Calculations on Zn₄Li₁₀O₉ (P4₂/nmc) (+0.5% isotropic strain within the (001) plane) with r2SCAN yield an effective mass of electrons of 0.52 m0.
Calculations on C₅H₆N₂O₅ (P-1) (-1.2% isotropic strain within the (001) plane) with HSE06+D3(BJ) yield an effective mass of electrons of 5.03 m0.